| formula | symmetry | system | method | remark | result |
|---|---|---|---|---|---|
| In2Cu2AgNi3 | R3m | - | MACE-MPA-0 (machine-learned potential) | - | ΔH_f 0.03 eV atom⁻¹ |
| CdCu2SiS2Te2 | C2 | - | SevenNet-0 (machine-learned potential) | - | Hill shear modulus 16.17 GPa; isotropic Young's modulus in the Voigt–Reuss–Hill (VRH) scheme 44.12 GPa; Poisson's ratio (Voigt–Reuss–Hill average) 0.364; polycrystalline longitudinal sound velocity 3.844 km/s; polycrystalline shear wave velocity 1.775 km/s; Θ_D (elastic) 207.1 K |
| CoFePI | - | freestanding sheet, biaxial in-plane strain ε = +1% | r2SCAN | doubtful | vacuum work function 3.10 eV |
| SnInAu2 | P4/mmm | - | r2SCAN | doubtful | ⟨v_F⟩ 9.413 10⁵ m/s |